DFT results

* InGaZnO4 with an amorphous structure, Ga atom (bonded to 4 O; 2.88 Å from the defect) at interstitial H (charge -1; as a hydroxyl; nearest metals Ga at 2.4 Å, Ga at 2.5 Å, Ga at 2.7 Å, In at 2.8 Å and Ga at 2.9 Å): r²SCAN (remark: not checked against measurements; a learned potential made the glass; it may ionize in a larger cell; metals trap two of the electrons, and in HSE06 such forms are almost never as stable as charge +1; without the cell's charged background, about 0.2 eV higher per unit of positive charge; with the core hole its sign may differ) initial-state Ga 1s binding-energy shift (relative to its element's mean in the defect-free film) 0.02 eV, initial-state Ga 1s binding-energy shift (relative to the same atom without the defect) 0.08 eV
* amorphous In-Ga-Zn oxide (In:Ga:Zn = 1:2:1), Ga atom (bonded to 4 O; 3.18 Å from the defect) at an O vacancy holding two H (charge +2; as one H on metal and a hydroxyl; the missing O was bonded to 2 In, 1 Ga and 1 Zn; nearest metals Zn at 2.0 Å, Ga at 2.1 Å, In at 2.5 Å, In at 2.9 Å and Ga at 3.2 Å): r²SCAN (remark: not checked against measurements; a learned potential made the glass; without the cell's charged background, about 0.2 eV higher per unit of positive charge; with the core hole its sign may differ) initial-state Ga 1s binding-energy shift (relative to its element's mean in the defect-free film) 0.31 eV, initial-state Ga 1s binding-energy shift (relative to the same atom without the defect) 0.06 eV